{"compound": "β-Si₃N₄", "system": "Si antisite on the N site (Si_N), charge 0, spin 1/2, on the N site with 3 Si at a mean 1.73 Å, about C3h symmetry, nucleus: N with 3 Si at 1.71 to 1.74 Å, 3.04 Å from the atom with the most spin, mean of 6 alike", "method": "DFT-HSE06", "remark": "this charge is never the stable one", "¹⁴N HFC principal value Aii (lowest in magnitude) [MHz]": 4.24, "¹⁴N A-tensor eigenvalue of intermediate magnitude [MHz]": 4.32, "A(¹⁴N) principal value (largest in magnitude) [MHz]": 6.61, "core contribution to A_iso(¹⁴N) [MHz]": -0.53}